r2SCAN run on Mg2PdSn2 [I41/amd], (001) surface, 14.7 Å film finished: electron work function = 4.0 eV
LDA run on TaRuCo2 [I4/mmm], neutral Ta vacancy, 32-atom cell finished: electronic DOS in a window of about ±0.4 eV centered on the Fermi energy = 1.292 states/eV per atom
r2SCAN run on V2Ni3 [Cmcm, orthorhombic] (remark: doubtful: it includes the strain energy of another functional's geometry) finished: ΔE_f = -0.2 eV atom⁻¹
HSE06 run on HfGeTe [P4/nmm, tetragonal] finished: electronic DOS in a window of about ±0.2 eV centered on the Fermi energy = 0.147 states/eV per atom
DD-RSH-CAM run on NaMg2AlSe2S2 [Fmm2, orthorhombic] finished: theoretical energy band gap = 4.6 eV
PET-OMAD-S (machine-learned potential) run on CsRbAg2HfSe4 [P2, monoclinic], neutral V_Cs center, 36-atom cell, from the pure elements finished: defect formation enthalpy ΔH_f = 2.6 eV
r2SCAN+SOC run on Ta3AlC2 [P63/mmc], Mg substituting for Al, 1 in 8 finished: electronic DOS in a window of about ±0.4 eV centered on the Fermi energy = 0.240 states/eV per atom
r2SCAN run on low-cristobalite aluminum orthophosphate, (110) surface plane, 5.1 Å film (remark: doubtful) finished: nearest-neighbor distance averaged over all atoms = 1.566 angstrom, shortest nearest-neighbor distance = 1.522 angstrom
r2SCAN run on wolframite-type indium orthovanadate, W_V center, 1 in 4 (remark: doubtful) finished: substitution energy = 0.3 eV
r2SCAN run on CsSr2BiO5 [Immm, orthorhombic] finished: lattice parameter a = 4.284 angstrom, unit cell dimension b = 6.473 angstrom, length of lattice vector c = 11.53 angstrom, crystal density = 6.205 g/cm3, nearest-neighbor distance averaged over all atoms = 2.313 angstrom, average distance from Bi to its 6 nearest neighbors = 2.121 angstrom
r2SCAN run on SrNi2V2O8 [R-3], S substituting for O (4-fold site), 1 in 32 finished: lattice parameter a = 4.977 angstrom, length of lattice vector c = 22.19 angstrom, average distance from the dopant site to its nearest neighbor = 2.107 angstrom, relative change in volume per atom = 3.268 %
WC run on ZrAuCu, (100) film, about 8 Å thick, with Ti for the outermost Au finished: magnetic moment = 0.0 Bohr magnetons per atom
r2SCAN run on Pt2S3Se, neutral V_S center (site 1 of 3) in a sheet, 36-atom cell, from the pure elements finished: defect formation enthalpy ΔH_f = 2.1 eV
r2SCAN run on InAl3As4 [I212121], neutral As vacancy (next to 3 Al and 1 In), 32-atom cell finished: mean outward relaxation of the nearest neighbours around the defect = -0.132 angstrom, maximum host-atom displacement = 1.009 angstrom
optPBE-vdW run on Nb2PtNi [P4/mmm, tetragonal], Zn_Ni center, 1 in 8 (remark: doubtful: it includes the strain energy of another functional's geometry) finished: substitution energy = 0.3 eV
r2SCAN run on ScZrBi [I4/mmm, tetragonal], Nb_Zr center, 1 in 10 finished: substitution energy = 0.5 eV
LDA run on IrBiSe [P2_1/c, monoclinic], (001) surface plane, 9.5 Å film (remark: doubtful: it includes the strain energy of another functional's geometry) finished: γ_surf = 0.9 J/m2
r2SCAN+rVV10 run on Hf2SnS5Se [Cm, monoclinic] (remark: doubtful: it includes the strain energy of another functional's geometry) finished: energy of mixing ΔE_mix (reference states: Hf3S5Se and Sn3S5Se, both in space group Cm) = 21.05 meV per atom
PBEsol run on SrNiCu2 [R3m, rhombohedral], neutral V_Ni center, 32-atom cell finished: electronic DOS in a window of about ±0.4 eV centered on the Fermi energy = 0.507 states/eV per atom
PBEsol+DMFT run on Nb2NiSi2 [C2/m] finished: largest local d moment surviving at long times in the paramagnet = 0.028 μ_B, maximum short-time (τ = 0) d-shell moment = 1.723 μ_B, quasiparticle mass enhancement 1/Z = 1.117
PET-OMAD-S (machine-learned potential) run on MgIrAgIn [F-43m, cubic] finished: cell volume per atom = 17 A^3/atom
r2SCAN run on CoAgCu [C2/m, monoclinic], (001) surface plane, 13.5 Å film finished: nearest-neighbor distance averaged over all atoms = 2.516 angstrom, extent of the slab's atomic coordinates along the surface normal = 12.40 angstrom, shortest nearest-neighbor distance = 2.455 angstrom
HSE06 run on BaAu2GaSi [P4/nmm, tetragonal], neutral V_Ga center, 30-atom cell finished: electronic DOS in a window of about ±0.4 eV centered on the Fermi energy = 0.448 states/eV per atom
HSE06 run on InAl4PAs4 [Cm, monoclinic], (010) surface plane, 6.1 Å film finished: theoretical energy band gap = 1.0 eV